DFT results

Formula; Space group; Case; Method; Result; experimental value
Ga4GeSb2Se; I-42m; -; r2SCAN+rVV10; "shear modulus 35 GPa; Young's modulus 87 GPa"; -
beta-PbO2; -; -; DFT (r2SCAN); formation energy -0.96 eV per atom; formation enthalpy -276.6 kJ/mol (β, tetragonal, 298 K)
Ra3PbO; P63/mmc; temperature: 300, doping: 18; a constant relaxation time in r2SCAN with spin-orbit coupling; "Seebeck coefficient with 10¹⁸ electrons per cm³ at 300 K from the bands alone -15 μV/K; Seebeck coefficient with 10¹⁸ holes per cm³ at 300 K from the bands alone 140 μV/K"; -
Li3LaF6; P21/m; -; r2SCAN+U; volume 11.0 Å³ per atom; -
DyLuIrAu (111) surface; F-43m; -; DFT (r2SCAN); surface energy 1.24 J/m²; -
MgAl2SiO6 (11-26) surface; R3; -; DFT (r2SCAN); surface energy 1.75 J/m²; -
Hf6NbN7; R-3; -; isotropic Eliashberg theory in r2SCAN; superconducting temperature by isotropic Eliashberg theory 16.9 K; -
GaAlO3; R-3; temperature: 300; Boltzmann equation in PET-MAD, on a structure that the potential relaxed and DFT didn't; "share of the lattice thermal conductivity that is tunnelling between modes at 300 K by the Boltzmann equation in a learned potential 3.12 %; share of the heat-carrying phonons' scattering that is by four-phonon collisions at 300 K by the Boltzmann equation in a learned potential 3.4 %; free path beyond which half of the heat is carried at 300 K by the Boltzmann equation in a learned potential 51.9 nm; lattice thermal conductivity along a at 300 K by the Boltzmann equation in a learned potential 14.41 W/(m K); lattice thermal conductivity along b at 300 K by the Boltzmann equation in a learned potential 14.41 W/(m K); lattice thermal conductivity along c at 300 K by the Boltzmann equation in a learned potential 16.76 W/(m K)"; -
Li5BaYCdBi2Sb2; P3m1; temperature: 300; Boltzmann equation in PET-MAD, on a structure that the potential relaxed and DFT didn't; "mean lattice thermal conductivity at 300 K by the Boltzmann equation in a learned potential 0.87 W/(m K); lattice thermal conductivity in its best direction at 300 K by the Boltzmann equation in a learned potential 0.99 W/(m K); lattice thermal conductivity in its worst direction at 300 K by the Boltzmann equation in a learned potential 0.63 W/(m K); ratio of the best direction's lattice thermal conductivity to the worst's at 300 K by the Boltzmann equation in a learned potential 1.56; mean lattice thermal conductivity with one isotope of each element at 300 K by the Boltzmann equation in a learned potential 0.88 W/(m K); mean width of the phonons, as a share of their frequency, at 300 K by the Boltzmann equation in a learned potential 5.97 %"; -
Th2Pt2Au2InSn; P-3m1; gap: HSE06; Meep, on PBEsol; "mask's difference in best focus between two pitches 8.5 nm; contrast of the mask's dense lines 93.6 %"; -
NiCu4Al5 (20-1) surface; C2/m; spin-paired calculation; DFT (r2SCAN); work function 4.46 eV; -
pyrite-type MgSe2; -; temperature: 300; DFT (r2SCAN); lattice thermal conductivity along c at 300 K by the Boltzmann equation in r2SCAN 6.36 W/(m K); -